First-principles data

We ran r²SCAN on the (001) double perovskite IrNd$_2$NaO$_6$ surface (NdO termination above NdO and, on the other side, 2 O termination above NaIr) and found that its averaged surface energy E$_{surf}$ is 1.41 J/m² and its average tensile surface stress (τ$_{11}$ + τ$_{22}$)/2 is 0.2 N/m. When the (110) surface of In3AlSb4 [P-43m] (ending in InAlSb2 over In2Sb2, from the bulk band edges) is calculated with HSE, the EA is 4.14 eV. We ran r²SCAN on a neutral V$_{\mathrm{N}}$ center in ordered In$_{0.75}$Ga$_{0.25}$N [Cm, monoclinic] (2a position, fractional coordinates 0.43, 0, 0.1, nitrogen-rich environment) and found that its formation energy before relaxation is 0.55 eV. We ran r²SCAN on the (101) surface of YPS [Pnma] (ending in Y over Y and S) and found that its theoretical surface bandgap E$_g$ is 0.36 eV.